Simulation summary

Ba1 Br1 O2 Tl1 (C2/m)
functional: HSE06
computed lowest direct bandgap: 4.10 eV
crystal density: 5.92 g/cm³
formation energy with respect to competing phases: 11 meV per atom